Computed values

| crystal | space group | theory | enthalpy of formation [eV per atom] |
|---|---|---|---|
| NiBSb2 | P-1 | r2SCAN+rVV10 | -0.07 |